First-principles data

According to rev-vdW-DF2, cadmium substituting for magnesium (Cd_Mg) in tetragonal Ge4Ir3La2Mg in P-4m2, No. 115 (1 out of 4) (remark: doubtful: it includes the strain energy of another functional's geometry) has a substitution energy of 0.45 eV.

At the MS-B86bl level, selenium substituting for sulfur (Se_S) (next to 1 Mo and 2 W) in a sheet of MoS2Te2W (1 out of 12) (remark: doubtful: it includes the strain energy of another functional's geometry) shows a substitution energy of 0.16 eV.

According to PBEsol, platinum substituting for nickel (Pt_Ni) in rhombohedral Ni2Ti2Zn3 in R-3m, No. 166 (1 out of 8) has a substitution energy of -0.76 eV.

At the OFR2 level, Ag substituting for Zn in Ni6Zn2C in Fm-3m (1 in 8) (remark: doubtful: it includes the strain energy of another functional's geometry) shows a substitution energy of 1.53 eV.

According to rev-vdW-DF2, osmium substituting for iridium (Os_Ir) in cubic IrSiTa in F-43m, No. 216 (1 out of 16) (remark: doubtful: it includes the strain energy of another functional's geometry) has a substitution energy of 1.60 eV.

At the r2SCAN level, zirconium substituting for tantalum (Zr_Ta) in tetragonal TaW7 in P4/mmm, No. 123 (1 out of 4) shows a substitution energy of 0.74 eV.

At the BLYP level, lutetium substituting for yttrium (Lu_Y) in tetragonal CFeY in P42/mmc, No. 131 (1 out of 8) (remark: doubtful: it includes the strain energy of another functional's geometry) shows a substitution energy of 0.10 eV.

At the r2SCAN level, indium substituting for vanadium (In_V) (4-fold site) in tetragonal O5Sc2V in I-4, No. 82 (1 out of 5) shows a substitution energy of 3.39 eV.

According to SevenNet-0 (machine-learned potential), lanthanum substituting for yttrium (La_Y) in tetragonal FeSiY in P4/nmm, No. 129 (1 out of 8) has a substitution energy of 0.23 eV.

At the r2SCAN+D3(BJ) level, nitrogen substituting for oxygen (N_O) (next to 4 La) in cubic Ir2La2O7 in Fd-3m, No. 227 (1 out of 28) shows a substitution energy of 4.84 eV.

At the r2SCAN level, iron substituting for manganese (Fe_Mn) (site 2 of 2) in triclinic Bi2MnS4 in P-1, No. 2 (1 out of 4) (remark: not the ground state) shows a substitution energy of 1.49 eV.

According to PET-OMat-S (machine-learned potential), niobium substituting for tantalum (Nb_Ta) (4-fold site) in triclinic SiTa3 in P1, No. 1 (1 out of 24) has a substitution energy of -0.04 eV.

According to PET-OMat-S (machine-learned potential), phosphorus substituting for nitrogen (P_N) in tetragonal Co2FeInN in P4/mmm, No. 123 (1 out of 6) has a substitution energy of 0.49 eV.

At the SevenNet-0 (machine-learned potential) level, antimony substituting for zinc (Sb_Zn) in orthorhombic Cd3SSe3Zn in Amm2, No. 38 (1 out of 4) shows a substitution energy of 1.33 eV.

According to HSE06, indium substituting for zinc (In_Zn) in tetragonal Cd2HgTe4Zn in P-42m, No. 111 (1 out of 4) (remark: doubtful: it includes the strain energy of another functional's geometry) has a substitution energy of 0.94 eV.

According to r2SCAN+rVV10, chromium substituting for molybdenum (Cr_Mo) in orthorhombic MoNi6Sc in Pmm2, No. 25 (1 out of 4) has a substitution energy of 0.53 eV.